BiHgCaF in P4/nmm was studied in DFT (PBEsol) (remark: doubtful: the cell is unstable against strain in DFT), where its elastic stiffness coefficient c11 equals 49.15 GPa, its elastic stiffness coefficient c12 equals 52.07 GPa, its elastic stiffness coefficient c13 equals 32.65 GPa, its elastic stiffness coefficient c33 equals 44.46 GPa and its elastic stiffness coefficient c44 equals -48.52 GPa.

Hf5TaC4 in P-3m1 was studied in MACE-MPA-0 (machine-learned potential), where its elastic stiffness coefficient c11 equals 376.6 GPa, its elastic stiffness coefficient c12 equals 107.6 GPa, its elastic stiffness coefficient c13 equals 64.71 GPa, its elastic stiffness coefficient c33 equals 268.2 GPa and its elastic stiffness coefficient c44 equals -78.15 GPa.

CsCl-type IrZr was studied in DFT (PBEsol) (remark: doubtful: the cell is unstable against strain in DFT), where its elastic stiffness coefficient c11 equals 170.7 GPa, its elastic stiffness coefficient c12 equals 224.4 GPa and its elastic stiffness coefficient c44 equals 62.37 GPa.

Sc2CH2 in I-4m2 was studied in DFT (PBEsol) (remark: doubtful: the cell is unstable against strain in DFT), where its elastic stiffness coefficient c11 equals 102.1 GPa, its elastic stiffness coefficient c12 equals 31.58 GPa, its elastic stiffness coefficient c13 equals 43.18 GPa, its elastic stiffness coefficient c33 equals 109.3 GPa and its elastic stiffness coefficient c44 equals -30.90 GPa.

BiCsO2 in P4mm was studied in MACE-MPA-0 (machine-learned potential), where its elastic stiffness coefficient c11 equals 39.31 GPa, its elastic stiffness coefficient c12 equals 71.71 GPa, its elastic stiffness coefficient c13 equals 24.73 GPa, its elastic stiffness coefficient c33 equals 30.43 GPa and its elastic stiffness coefficient c44 equals 19.29 GPa.

Ba2LaTaO6 in R-3 was studied in DFT (r2SCAN) (remark: doubtful: the cell is unstable against strain in DFT), where its elastic stiffness coefficient c11 equals 163.1 GPa, its elastic stiffness coefficient c12 equals 157.2 GPa, its elastic stiffness coefficient c13 equals 92.64 GPa, its elastic stiffness coefficient c33 equals 179.8 GPa and its elastic stiffness coefficient c44 equals -5.75 GPa.

Within PET-OMAD-S (machine-learned potential), In2NSb in P-4m2 is found to have an elastic stiffness coefficient c11 of 70.39 GPa, an elastic stiffness coefficient c12 of 79.98 GPa, an elastic stiffness coefficient c13 of 60.09 GPa, an elastic stiffness coefficient c33 of 90.80 GPa and an elastic stiffness coefficient c44 of 24.66 GPa.

Pd2AuGe in Fm-3m was studied in PET-OMat-S (machine-learned potential), where its elastic stiffness coefficient c11 equals 137.4 GPa, its elastic stiffness coefficient c12 equals 136.9 GPa and its elastic stiffness coefficient c44 equals -0.78 GPa.

Within PBEsol+SOC, Li2O in Pn-3m (remark: doubtful: the cell is unstable against strain in DFT) is found to have an elastic stiffness coefficient c11 of 46.77 GPa, an elastic stiffness coefficient c12 of 55.72 GPa and an elastic stiffness coefficient c44 of 32.35 GPa.

PbCs2SiO4 in P-3m1 was studied in MACE-MPA-0 (machine-learned potential), where its elastic stiffness coefficient c11 equals 62.24 GPa, its elastic stiffness coefficient c12 equals 99.77 GPa, its elastic stiffness coefficient c13 equals 38.15 GPa, its elastic stiffness coefficient c33 equals 116.5 GPa and its elastic stiffness coefficient c44 equals 20.09 GPa.

FePdAgIn in F-43m was studied in MACE-MPA-0 (machine-learned potential), where its elastic stiffness coefficient c11 equals 112.3 GPa, its elastic stiffness coefficient c12 equals 120.4 GPa and its elastic stiffness coefficient c44 equals 59.24 GPa.

Within GFN1-xTB (tight binding), Pt in Fm-3m is found to have an elastic stiffness coefficient c11 of 196.4 GPa, an elastic stiffness coefficient c12 of 191.7 GPa and an elastic stiffness coefficient c44 of -23.24 GPa. As measured, it has a C11 of 347 GPa (cubic, single crystal, 298 K), a C12 of 250.7 GPa (fcc, 298 K) and a C44 of 76.5 GPa (single crystal, 300 K).

Within PET-MAD-S 1.6 (machine-learned potential), Cd3P2 in P-3m1 is found to have an elastic stiffness coefficient c11 of 84.39 GPa, an elastic stiffness coefficient c12 of 74.33 GPa, an elastic stiffness coefficient c13 of 43.11 GPa, an elastic stiffness coefficient c33 of 95.08 GPa and an elastic stiffness coefficient c44 of 0.54 GPa.

Within SevenNet-l3i5 (machine-learned potential), Ni2ReSn in Fm-3m (remark: doubtful: the cell is unstable against strain in DFT) is found to have an elastic stiffness coefficient c11 of 211.8 GPa, an elastic stiffness coefficient c12 of 214.9 GPa and an elastic stiffness coefficient c44 of 69.67 GPa.

Within MACE-MPA-0 (machine-learned potential), FeRuSi4 in R-3m is found to have an elastic stiffness coefficient c11 of 170.2 GPa, an elastic stiffness coefficient c12 of 143.6 GPa, an elastic stiffness coefficient c13 of 132.0 GPa, an elastic stiffness coefficient c33 of 180.8 GPa and an elastic stiffness coefficient c44 of 65.22 GPa.

Pb2CuTeO6 in I4/m was studied in r2SCAN+rVV10 (remark: doubtful: the cell is unstable against strain in DFT), where its elastic stiffness coefficient c11 equals 260.3 GPa, its elastic stiffness coefficient c12 equals 104.2 GPa, its elastic stiffness coefficient c13 equals 105.2 GPa, its elastic stiffness coefficient c33 equals 143.3 GPa and its elastic stiffness coefficient c44 equals -13.27 GPa.

Within MACE-MPA-0 (machine-learned potential), Na4OsN2S in P4/mmm is found to have an elastic stiffness coefficient c11 of 148.4 GPa, an elastic stiffness coefficient c12 of 57.92 GPa, an elastic stiffness coefficient c13 of 18.67 GPa, an elastic stiffness coefficient c33 of 56.24 GPa and an elastic stiffness coefficient c44 of -94.95 GPa.

Within DFT (PBE), Gd2O3 in P-3m1 (on the lattice of La2O3) is found to have an elastic stiffness coefficient c11 of 125.8 GPa, an elastic stiffness coefficient c12 of 52.55 GPa, an elastic stiffness coefficient c13 of 34.64 GPa, an elastic stiffness coefficient c33 of 102.2 GPa, an elastic stiffness coefficient c44 of 28.89 GPa and a largest local spin magnetic moment μ_spin of 6.778 μ_B.

TiO2 in P4_2/nmc was studied in PET-OMat-S+D3(BJ) (machine-learned potential) (remark: doubtful: the cell is unstable against strain in DFT), where its elastic stiffness coefficient c11 equals 282.8 GPa, its elastic stiffness coefficient c12 equals 309.6 GPa, its elastic stiffness coefficient c13 equals 68.24 GPa, its elastic stiffness coefficient c33 equals 175.8 GPa and its elastic stiffness coefficient c44 equals -129.2 GPa.

Within PET-MAD-S 1.6 (machine-learned potential), TiHfC in R3m is found to have an elastic stiffness coefficient c11 of 283.9 GPa, an elastic stiffness coefficient c12 of 64.20 GPa, an elastic stiffness coefficient c13 of 53.56 GPa, an elastic stiffness coefficient c33 of 249.4 GPa and an elastic stiffness coefficient c44 of 4.56 GPa.

Within MACE-MPA-0 (machine-learned potential), ZnSiN2 in R-3m is found to have an elastic stiffness coefficient c11 of 422.2 GPa, an elastic stiffness coefficient c12 of 116.6 GPa, an elastic stiffness coefficient c13 of 46.56 GPa, an elastic stiffness coefficient c33 of 324.6 GPa and an elastic stiffness coefficient c44 of -13.52 GPa.

Cu2SnPAs in P4mm was studied in PET-OMat-S (machine-learned potential), where its elastic stiffness coefficient c11 equals 78.63 GPa, its elastic stiffness coefficient c12 equals 35.63 GPa, its elastic stiffness coefficient c13 equals 43.77 GPa, its elastic stiffness coefficient c33 equals 77.34 GPa and its elastic stiffness coefficient c44 equals -8.97 GPa.

AlBNSb in P-6m2 (on the lattice of AlBNAs) was studied in PET-MAD-S 1.6+D3(BJ) (machine-learned potential) (remark: doubtful: it relaxed to a cell whose proportions differ from the given one's by over 8%), where its elastic stiffness coefficient c11 equals 521.0 GPa, its elastic stiffness coefficient c12 equals 355.1 GPa, its elastic stiffness coefficient c13 equals 21.05 GPa, its elastic stiffness coefficient c33 equals 19.95 GPa and its elastic stiffness coefficient c44 equals -13.49 GPa.

CaZnGeSe3 in P-6 was studied in PET-OMat-S (machine-learned potential), where its elastic stiffness coefficient c11 equals 64.60 GPa, its elastic stiffness coefficient c12 equals 50.74 GPa, its elastic stiffness coefficient c13 equals 11.71 GPa, its elastic stiffness coefficient c33 equals 96.91 GPa and its elastic stiffness coefficient c44 equals -36.61 GPa.

InCuCs2I6 in Fm-3m was studied in PET-MAD-S 1.6 (machine-learned potential), where its elastic stiffness coefficient c11 equals 5.66 GPa, its elastic stiffness coefficient c12 equals 33.06 GPa and its elastic stiffness coefficient c44 equals 12.82 GPa.

Within DFT (PBE), HfSi3C4 in P3m1 (on the lattice of TiSi3C4) is found to have an elastic stiffness coefficient c11 of 426.1 GPa, an elastic stiffness coefficient c12 of 130.7 GPa, an elastic stiffness coefficient c13 of 110.7 GPa, an elastic stiffness coefficient c33 of 522.3 GPa and an elastic stiffness coefficient c44 of -392.1 GPa.

Within RPBE, Na2O in Pn-3m is found to have an elastic stiffness coefficient c11 of 22.80 GPa, an elastic stiffness coefficient c12 of 27.66 GPa and an elastic stiffness coefficient c44 of 14.25 GPa.

Within SevenNet-l3i5 (machine-learned potential), MnFeTi2O6 in R3 is found to have an elastic stiffness coefficient c11 of 219.1 GPa, an elastic stiffness coefficient c12 of 154.7 GPa, an elastic stiffness coefficient c13 of 92.38 GPa, an elastic stiffness coefficient c33 of 182.6 GPa and an elastic stiffness coefficient c44 of 14.67 GPa.

Within GFN1-xTB (tight binding), Ti in Im-3m (remark: doubtful: the cell is unstable against strain in DFT) is found to have an elastic stiffness coefficient c11 of 107.3 GPa, an elastic stiffness coefficient c12 of 152.9 GPa and an elastic stiffness coefficient c44 of 93.78 GPa.

FeSi-type RuSi was studied in DFT (PBE) (remark: doubtful), where its elastic stiffness coefficient c11 equals 294.2 GPa, its elastic stiffness coefficient c12 equals 164.9 GPa, its Poisson's ratio (Voigt–Reuss–Hill average) equals 0.292 and its longitudinal sound velocity v_l (polycrystalline) equals 6.506 km s⁻¹.

TaGe in F-43m was studied in DFT-LDA (remark: doubtful: the cell is unstable against strain in DFT), where its elastic stiffness coefficient c11 equals 110.5 GPa, its elastic stiffness coefficient c12 equals 98.94 GPa and its elastic stiffness coefficient c44 equals -15.22 GPa.

BiPtRhLi in F-43m was studied in PET-OMAD-S (machine-learned potential), where its elastic stiffness coefficient c11 equals 57.82 GPa, its elastic stiffness coefficient c12 equals 164.5 GPa and its elastic stiffness coefficient c44 equals 46.07 GPa.